Computed values

We ran r2SCAN+SOC on Cu2Ag2Al3 in P1, no. 1 and found that its density of states within about 0.4 eV of the Fermi level is 0.269 states/eV per atom and its energy of mixing from Ag4Al3 and Cu4Al3 in the R3 structure is 32.37 meV/atom.
When Ni substituting for Au (site 2 of 2) in MoPd12Au3 in P4/mmm (1 in 6) is calculated with WC, the density of states within about 0.4 eV of the Fermi level is 1.173 states/eV per atom, the spin polarisation near the Fermi level is -8.10 % and the largest spin moment on one atom is 0.758 μB.
We ran HSE03 on Ag11AuSn4 in Pmmm, no. 47 (middle pair) and found that its density of states within about 0.4 eV of the Fermi level is 0.258 states/eV per atom.
When Ba2Au4Ga3Sb in C222, no. 21 is calculated with LDA, the density of states within about 0.4 eV of the Fermi level is 0.497 states/eV per atom.
When Sr3Mg3CdLa in I4mm, no. 107 is calculated with r²SCAN, the density of states within about 0.4 eV of the Fermi level is 0.871 states/eV per atom and the energy of mixing from Sr3Mg4La and Sr3Cd4La in the P4/mmm structure is 4.311 meV/atom.
When 2Ha-TaSe2 is calculated with HSE06+D3(BJ), the density of states within about 0.4 eV of the Fermi level is 0.545 states/eV per atom.
We ran r²SCAN on a neutral vacancy on the Ti sublattice in HfTiP in P31m, no. 157 (27-atom cell) and found that its density of states within about 0.4 eV of the Fermi level is 0.520 states/eV per atom.
We ran HSE06 on a neutral Ga vacancy (6-fold site) in Sr3Ni3Ga4 in R3m (30-atom cell) (remark: doubtful: the average over energy may be far from the value at the Fermi level itself, and can even change the other way) and found that its density of states within about 0.4 eV of the Fermi level is 0.384 states/eV per atom.
When a Nb-on-Cr substitution (8-fold site) in Cr5BSi3 in P6_3/mcm, no. 193 (1 in 20) is calculated with HSE12, the density of states within about 0.4 eV of the Fermi level is 0.180 states/eV per atom, the spin polarisation near the Fermi level is -15.58 % and the largest spin moment on one atom is 2.251 μB.
When Sc3RhNi2Ge3 in Amm2, no. 38 is calculated with PBEsol, the density of states within about 0.4 eV of the Fermi level is 0.528 states/eV per atom.
We ran r2SCAN+D3(BJ)-ATM+SOC on Ti3Pt2PdZnIn2 in Amm2 and found that its density of states within about 0.4 eV of the Fermi level is 0.654 states/eV per atom.
When a Bi-on-Sn substitution in IrSn2 in Fm-3m, no. 225 (1 in 16) is calculated with optB88-vdW, the density of states within about 0.4 eV of the Fermi level is 0.436 states/eV per atom.
We ran PBEsol on a neutral vacancy on the Ti sublattice in HfTi2N4 in Cmcm, no. 63 (42-atom cell) and found that its density of states within about 0.4 eV of the Fermi level is 0.234 states/eV per atom.
When a Co-on-Pt substitution in PtNi3CuAl3 in P4mm, no. 99 (1 in 4) is calculated with r²SCAN, the density of states within about 0.4 eV of the Fermi level is 0.445 states/eV per atom.
When an Ag-on-Mg substitution in Ca2MgZn4Ge3 in P-4m2, no. 115 (1 in 4) is calculated with HSE06, the density of states within about 0.4 eV of the Fermi level is 0.176 states/eV per atom.
When WSi5C5N in P1 (middle pair) is calculated with HSE06, the density of states within about 0.4 eV of the Fermi level is 0.314 states/eV per atom.
When an In-on-Ir substitution in Mn2IrRhCo2Al2 in P-4m2, no. 115 (1 in 4) is calculated with r²SCAN, the density of states within about 0.4 eV of the Fermi level is 0.448 states/eV per atom, the spin polarisation near the Fermi level is 31.39 %, the net spin moment of the cell is 36.84 μB and the largest spin moment on one atom is 3.496 μB.
We ran vdW-DF3-opt2 on 1T-NbTe2 and found that its density of states within about 0.4 eV of the Fermi level is 0.615 states/eV per atom.
We ran vdW-DF-cx on B20 PtAl in P2_13, no. 198 (remark: doubtful) and found that its density of states within about 0.4 eV of the Fermi level is 0.198 states/eV per atom.
We ran TM on MgPd4Sb in C2/m, no. 12 and found that its density of states within about 0.4 eV of the Fermi level is 0.393 states/eV per atom.
We ran r²SCAN on MgRh6Si4 in P-6m2, no. 187 and found that its density of states within about 0.4 eV of the Fermi level is 0.361 states/eV per atom.
When a neutral Sc antisite on the Pt site (5-fold site) in La2ScPt3Si4 in P-4m2, no. 115 (30-atom cell) is calculated with r2SCAN+SOC, the density of states within about 0.4 eV of the Fermi level is 0.399 states/eV per atom.
When a neutral vacancy on the Cu sublattice (site 1 of 3) in Mg4IrCu3 in P4/mmm, no. 123 (32-atom cell) is calculated with r2SCAN-L, the density of states within about 0.4 eV of the Fermi level is 0.376 states/eV per atom.
We ran HISS on a Ge-on-Si substitution (5-fold site) in Ca2Pd4SnSi3 in P-4m2, no. 115 (1 in 12) and found that its density of states within about 0.4 eV of the Fermi level is 0.357 states/eV per atom.
We ran r²SCAN on a neutral Si vacancy (site 6 of 7) in Ti3VGeSi7 in P2 (36-atom cell) and found that its density of states within about 0.4 eV of the Fermi level is 0.401 states/eV per atom.
We ran optB88-vdW on CaYSeS in R3m, no. 160 and found that its density of states within about 0.4 eV of the Fermi level is 0.365 states/eV per atom.
We ran r²SCAN on a Hf-on-Pd substitution in CsCl-type PdAl (12.5% Hf) and found that its density of states within about 0.4 eV of the Fermi level is 0.307 states/eV per atom.
We ran LDA on an Au-on-Ni substitution (6-fold site) in HfNiAl in P-62m, no. 189 (1 in 9) and found that its density of states within about 0.4 eV of the Fermi level is 0.473 states/eV per atom.
When a Ga-on-Ge substitution in Mg3Sc3CuGe2 in P31m, no. 157 (1 in 6) is calculated with PBEsol, the density of states within about 0.4 eV of the Fermi level is 0.436 states/eV per atom.
When a Hg-on-Ga substitution in Y2Zn4GaAl3 in P-4m2, no. 115 (1 in 4) is calculated with BLYP, the density of states within about 0.4 eV of the Fermi level is 0.279 states/eV per atom.
We ran HSE06 on a Hf-on-Ti substitution (site 2 of 2) in γ-Ti3O5 (1 in 12) and found that its density of states within about 0.4 eV of the Fermi level is 0.204 states/eV per atom.
We ran BLYP on Si substituting for As (5-fold site) in HfZrGe2As2 in P4mm (1 in 8) and found that its density of states within about 0.4 eV of the Fermi level is 0.353 states/eV per atom.